Simulation summary

With r2SCAN+D3(BJ), we obtain for BiSAt in No. 11 (ε_[100] = +1.5%, uniaxial) a d$_{max}$ from At to its first coordination shell of 3.413 Å and a mean transverse normal strain of -0.368 %.